Mg2V2O7 [C2/c], at 300 K by r²SCAN -> frequency below which heat is carried in 100 nm grains (50%) 107 cm-1, frequency below which heat is carried in 100 nm grains (90%) 329 cm-1
SrBi2O6 [P63/mcm] by r²SCAN -> mean on site force constant (Sr) 85 N/m, mean on site force constant (Bi) 468 N/m, mean on site force constant (O) 175 N/m
Sr4O(SeO3)Se2 [Pm] by r²SCAN (remark: signs depend on the cell's orientation) -> second-harmonic coefficient (d32) 6.33 pm/V, second-harmonic coefficient (d33) 2.94 pm/V, second-harmonic coefficient (d11) 0.61 pm/V, second-harmonic coefficient (d31) -0.46 pm/V, second-harmonic coefficient (d12) 0.45 pm/V, second-harmonic coefficient (d13) 0.28 pm/V
PtSiSb [P21/c], at 600 K by r²SCAN -> frequency below which heat is carried in 100 nm grains (50%) 70 cm-1, frequency below which heat is carried in 100 nm grains (90%) 116 cm-1